Relaxed structures from a DFT study of SiH(NMe2)3 adsorbed on fluorinated rutile SnO2(110), with 4.7 terminal F and 4.7 bridging F per nm²

They can include metastable forms and reference structures, such as a clean host or a free molecule. Learned potentials proposed many of the starting structures, and made any amorphous part.

A slab (C6F24H19N3O84SiSn48), relaxed in r2SCAN+rVV10 with the first 78 atoms held:
185
Lattice="11.7086 0 0 4.0184 10.9974 0 0 0 35" pbc="T T F"
F 2.622 1.834 5.001
F 5.241 3.667 5.001
F 7.865 5.499 5.001
F 10.487 7.33 5.001
F 13.108 9.16 5.001
F 4.019 10.996 5
F 7.162 0.92 5.77
F 9.783 2.751 5.77
F 12.404 4.586 5.769
F 3.317 6.419 5.77
F 5.939 8.251 5.77
F 8.559 10.085 5.769
Sn 11.705 0.003 6.897
Sn 2.618 1.837 6.897
Sn 5.239 3.67 6.898
Sn 7.86 5.502 6.898
Sn 10.481 7.336 6.897
Sn 13.102 9.168 6.897
O 9.626 0.186 7.003
O 4.697 1.655 7.011
O 12.247 2.019 7.004
O 7.318 3.487 7.01
O 3.159 3.853 7.006
O 9.939 5.321 7.011
O 5.781 5.686 7.006
O 12.559 7.154 7.012
O 8.402 7.519 7.005
O 3.473 8.987 7.01
O 11.023 9.352 7.005
O 6.094 10.82 7.011
Sn 5.851 0.004 7.1
Sn 8.472 1.837 7.101
Sn 11.093 3.67 7.098
Sn 13.714 5.503 7.1
Sn 4.627 7.336 7.1
Sn 7.248 9.169 7.099
O 7.161 0.921 8.353
O 9.782 2.755 8.352
O 12.402 4.587 8.352
O 3.316 6.42 8.352
O 5.937 8.254 8.352
O 8.558 10.087 8.352
O 11.704 0.006 8.982
O 2.617 1.838 8.983
O 5.239 3.671 8.984
O 7.86 5.503 8.984
O 10.481 7.336 8.983
O 13.102 9.17 8.983
Sn 1.308 0.92 10.277
Sn 3.929 2.753 10.277
Sn 6.55 4.586 10.278
Sn 9.171 6.419 10.278
Sn 11.792 8.252 10.277
Sn 14.413 10.085 10.277
O 9.217 0.771 10.363
Sn 7.162 0.921 10.416
O 5.106 1.071 10.364
O 11.839 2.604 10.364
Sn 9.783 2.753 10.415
O 7.727 2.903 10.363
O 2.751 4.437 10.364
Sn 12.404 4.586 10.414
O 10.348 4.736 10.364
O 5.373 6.27 10.362
Sn 3.317 6.42 10.415
O 12.969 6.569 10.362
O 7.994 8.103 10.363
Sn 5.938 8.252 10.415
O 3.882 8.402 10.363
O 10.614 9.936 10.362
Sn 8.559 10.085 10.415
O 6.503 10.235 10.362
O 11.706 0.004 11.594
O 2.618 1.837 11.595
O 5.239 3.671 11.595
O 7.86 5.504 11.595
O 10.482 7.336 11.595
O 13.102 9.169 11.594
O 7.162 0.921 12.464
O 9.784 2.754 12.465
O 12.402 4.589 12.466
O 3.313 6.422 12.465
O 5.935 8.256 12.464
O 8.558 10.086 12.464
Sn 11.706 0.007 13.624
Sn 2.619 1.841 13.626
Sn 5.238 3.672 13.629
Sn 7.858 5.504 13.628
Sn 10.479 7.336 13.626
Sn 13.101 9.17 13.624
O 9.649 0.154 13.712
O 4.675 1.69 13.712
O 12.272 1.988 13.713
O 7.294 3.522 13.714
O 3.183 3.823 13.711
O 9.913 5.354 13.715
O 5.803 5.654 13.71
O 12.535 7.188 13.716
O 8.423 7.486 13.71
O 3.448 9.022 13.716
O 11.045 9.318 13.713
O 6.071 10.855 13.715
Sn 5.85 0.006 13.772
Sn 8.473 1.839 13.773
Sn 11.094 3.672 13.777
Sn 13.712 5.504 13.777
Sn 4.625 7.337 13.772
Sn 7.247 9.17 13.773
O 7.162 0.919 15.088
O 9.782 2.752 15.09
O 12.404 4.587 15.095
O 3.316 6.424 15.092
O 5.936 8.251 15.088
O 8.56 10.087 15.088
O 11.706 0.01 15.706
O 2.624 1.849 15.71
O 5.237 3.676 15.716
O 7.85 5.507 15.714
O 10.472 7.335 15.708
O 13.098 9.171 15.709
Sn 1.312 0.93 16.937
Sn 11.784 8.25 16.938
Sn 14.412 10.089 16.933
Sn 3.929 2.761 16.959
Sn 6.546 4.589 16.959
Sn 9.164 6.417 16.95
O 9.238 0.737 17.097
O 5.085 1.108 17.096
O 11.861 2.575 17.099
O 7.704 2.936 17.103
O 2.774 4.413 17.116
O 10.319 4.766 17.099
O 5.387 6.241 17.113
O 12.943 6.605 17.094
O 8.018 8.076 17.101
O 3.858 8.443 17.11
O 10.635 9.903 17.111
O 6.476 10.271 17.089
Sn 7.159 0.924 17.156
Sn 9.782 2.755 17.161
Sn 12.4 4.59 17.171
Sn 3.311 6.425 17.163
Sn 5.941 8.254 17.156
Sn 8.553 10.092 17.158
F 11.709 0.021 18.296
F 2.616 1.837 18.305
F 5.24 3.671 18.315
F 7.856 5.505 18.31
F 10.481 7.324 18.301
F 13.105 9.153 18.304
F 7.172 0.911 19.082
F 9.787 2.722 19.086
F 12.39 4.603 19.091
F 3.281 6.477 19.095
F 5.946 8.264 19.079
F 8.544 10.12 19.081
H 9.647 0.131 19.9
H 10.397 9.236 20.027
H 3.894 8.221 20.183
H 4.069 9.984 20.327
H 11.828 8.275 20.469
C 11.046 8.933 20.852
C 3.827 9.075 20.87
H 10.708 1.933 20.99
H 5.933 0.324 21.077
Si 13.202 10.575 21.179
N 14.209 9.139 21.429
N 11.618 10.102 21.512
H 10.439 8.355 21.559
H 13.875 7.107 21.677
H 4.574 8.907 21.653
C 6.577 0.062 21.92
C 10.672 1.752 22.063
H 7.038 0.976 22.297
C 13.867 8.026 22.278
N 9.711 0.712 22.377
H 11.674 1.493 22.429
H 10.372 2.684 22.555
H 12.88 8.166 22.714
H 9.977 10.625 22.715
H 2.907 7.904 23.069
C 9.514 0.478 23.79
H 12.802 10.681 23.943
H 10.453 0.204 24.286
H 9.142 1.391 24.269

A slab (C6F24H19N3O84SiSn48), relaxed in r2SCAN+rVV10 with the first 78 atoms held:
185
Lattice="11.7086 0 0 4.0184 10.9974 0 0 0 35" pbc="T T F"
F 2.622 1.834 5.001
F 5.241 3.667 5.001
F 7.865 5.499 5.001
F 10.487 7.33 5.001
F 13.108 9.16 5.001
F 4.019 10.996 5
F 7.162 0.92 5.77
F 9.783 2.751 5.77
F 12.404 4.586 5.769
F 3.317 6.419 5.77
F 5.939 8.251 5.77
F 8.559 10.085 5.769
Sn 11.705 0.003 6.897
Sn 2.618 1.837 6.897
Sn 5.239 3.67 6.898
Sn 7.86 5.502 6.898
Sn 10.481 7.336 6.897
Sn 13.102 9.168 6.897
O 9.626 0.186 7.003
O 4.697 1.655 7.011
O 12.247 2.019 7.004
O 7.318 3.487 7.01
O 3.159 3.853 7.006
O 9.939 5.321 7.011
O 5.781 5.686 7.006
O 12.559 7.154 7.012
O 8.402 7.519 7.005
O 3.473 8.987 7.01
O 11.023 9.352 7.005
O 6.094 10.82 7.011
Sn 5.851 0.004 7.1
Sn 8.472 1.837 7.101
Sn 11.093 3.67 7.098
Sn 13.714 5.503 7.1
Sn 4.627 7.336 7.1
Sn 7.248 9.169 7.099
O 7.161 0.921 8.353
O 9.782 2.755 8.352
O 12.402 4.587 8.352
O 3.316 6.42 8.352
O 5.937 8.254 8.352
O 8.558 10.087 8.352
O 11.704 0.006 8.982
O 2.617 1.838 8.983
O 5.239 3.671 8.984
O 7.86 5.503 8.984
O 10.481 7.336 8.983
O 13.102 9.17 8.983
Sn 1.308 0.92 10.277
Sn 3.929 2.753 10.277
Sn 6.55 4.586 10.278
Sn 9.171 6.419 10.278
Sn 11.792 8.252 10.277
Sn 14.413 10.085 10.277
O 9.217 0.771 10.363
Sn 7.162 0.921 10.416
O 5.106 1.071 10.364
O 11.839 2.604 10.364
Sn 9.783 2.753 10.415
O 7.727 2.903 10.363
O 2.751 4.437 10.364
Sn 12.404 4.586 10.414
O 10.348 4.736 10.364
O 5.373 6.27 10.362
Sn 3.317 6.42 10.415
O 12.969 6.569 10.362
O 7.994 8.103 10.363
Sn 5.938 8.252 10.415
O 3.882 8.402 10.363
O 10.614 9.936 10.362
Sn 8.559 10.085 10.415
O 6.503 10.235 10.362
O 11.706 0.004 11.594
O 2.618 1.837 11.595
O 5.239 3.671 11.595
O 7.86 5.504 11.595
O 10.482 7.336 11.595
O 13.102 9.169 11.594
O 7.163 0.918 12.465
O 9.786 2.752 12.465
O 12.404 4.585 12.464
O 3.315 6.418 12.463
O 5.938 8.253 12.463
O 8.56 10.085 12.464
Sn 11.706 0.004 13.624
Sn 2.62 1.838 13.626
Sn 5.24 3.67 13.628
Sn 7.861 5.503 13.629
Sn 10.481 7.334 13.628
Sn 13.102 9.168 13.625
O 9.65 0.152 13.713
O 4.675 1.688 13.707
O 12.273 1.986 13.716
O 7.296 3.521 13.71
O 3.185 3.82 13.714
O 9.916 5.353 13.71
O 5.805 5.652 13.712
O 12.537 7.186 13.709
O 8.426 7.485 13.711
O 3.45 9.019 13.708
O 11.046 9.317 13.715
O 6.072 10.853 13.71
Sn 5.851 0.004 13.776
Sn 8.473 1.837 13.773
Sn 11.094 3.67 13.777
Sn 13.713 5.502 13.775
Sn 4.626 7.335 13.768
Sn 7.25 9.169 13.771
O 7.161 0.921 15.087
O 9.781 2.753 15.09
O 12.403 4.589 15.091
O 3.315 6.425 15.086
O 5.937 8.253 15.082
O 8.554 10.09 15.092
O 2.63 1.832 15.709
O 5.246 3.665 15.711
O 7.862 5.502 15.714
O 10.479 7.329 15.711
O 13.104 9.164 15.708
O 4.02 10.996 15.706
Sn 1.31 0.925 16.936
Sn 11.789 8.249 16.942
Sn 14.415 10.084 16.94
Sn 3.933 2.756 16.952
Sn 6.553 4.582 16.953
Sn 9.173 6.415 16.957
O 9.24 0.733 17.091
O 5.084 1.102 17.102
O 11.865 2.573 17.082
O 7.707 2.93 17.105
O 2.778 4.406 17.092
O 10.326 4.765 17.104
O 5.391 6.232 17.088
O 12.947 6.602 17.095
O 8.02 8.071 17.09
Sn 5.946 8.239 17.145
O 3.868 8.438 17.106
O 10.636 9.9 17.099
O 6.471 10.261 17.119
Sn 7.162 0.918 17.156
Sn 9.787 2.75 17.163
Sn 12.405 4.586 17.168
Sn 3.315 6.419 17.155
Sn 8.558 10.085 17.168
F 11.698 0.036 18.302
F 2.617 1.839 18.302
F 5.24 3.672 18.309
F 7.856 5.505 18.308
F 10.485 7.339 18.307
F 13.105 9.166 18.298
F 7.167 0.889 19.081
F 9.798 2.72 19.081
F 12.421 4.576 19.084
F 3.306 6.441 19.079
F 5.971 8.183 19.075
F 8.531 10.091 19.09
H 3.746 9.026 19.813
H 5.935 10.221 19.953
H 11.748 9.926 20.479
H 2.211 0.834 20.663
H 8.671 1.089 20.677
H 4.799 7.192 20.897
H 12.685 8.485 20.948
C 5.956 10.792 20.876
Si 15.148 9.601 21.125
C 12.428 9.51 21.228
N 13.625 10.33 21.338
H 10.248 1.337 21.405
C 9.333 0.753 21.479
H 6.742 10.367 21.511
N 4.665 10.761 21.54
H 3.624 6.198 21.758
C 4.299 7.057 21.854
N 3.555 8.247 22.211
H 11.893 9.473 22.187
H 8.84 0.959 22.439
H 5.038 6.828 22.63
H 0.917 1.487 22.686
C 0.644 0.435 22.822
H 11.367 0.389 23.286
C 14.652 8.219 23.515
H 5.396 10.984 23.504
H 13.9 7.421 23.57
H 14.152 9.166 23.721
H 3.69 8.021 24.293
